According to DFT (r2SCAN), AgSc$_3$N (space group #221) has a mean atomic volume of 17.3 A^3/atom.
According to DFT (r2SCAN), Tb$_2$Pb$_2$O$_7$ (space group #227) has a mean atomic volume of 13.8 A^3/atom.
According to DFT (r2SCAN), Li12Pa3WSe16 (space group P1) has a mean atomic volume of 21.6 A^3/atom.
According to r²SCAN+rVV10, In$_{32}$OsAs$_7$P$_{24}$ (space group #3) has a mean atomic volume of 26.1 A^3/atom.